DFT results

MgO (Fm-3m), interstitial H, in its lowest form at each charge by HSE06 hybrid DFT (remark: not checked against measurements) => diagonal component of the isotropic elastic dipole tensor, P_11 = P_22 = P_33 (charge state -1, E_F at VBM, positive for lattice expansion) 11.8 eV
diamond cubic Si (Fd-3m), interstitial Co, in the lowest form on its migration path by r2SCAN meta-GGA (remark: this method missed its lab check) => diagonal component of the isotropic elastic dipole tensor, P_11 = P_22 = P_33 (charge state +1, E_F at VBM, positive for lattice expansion) 1.7 eV
CsCl-type ruthenium monoaluminide, Sc substituting for Ru by DFT (PBEsol) (remark: not checked against measurements) => isotropic elastic dipole (positive for lattice expansion) 11.4 eV